[MACE-MPA-0 (machine-learned potential)] Li12Ta3BiO16 [R3m]: volume = 10.0 Å3/atom
[DFT-PBEsol] tetragonal WVGeSi3 [P4mm, no. 99]: volume = 13.3 Å3/atom
[PET-OMat-S (machine-learned potential)] TaIr4Al5 [P4/mmm]: volume = 14.3 Å3/atom
[DFT-HSE06] monoclinic WTi2ZrC4 [C2/m, no. 12]: volume = 10.7 Å3/atom